compound & space group & method & remark & mixing enthalpy with respect to P-43m Be3HgTe4 and P-43m Be3HgS4 [meV per atom] \\
\hline
Be3HgTeS3 & R3m, #160 & DFT (LDA) & doubtful: it includes the strain energy of another functional's geometry & 54.87 \\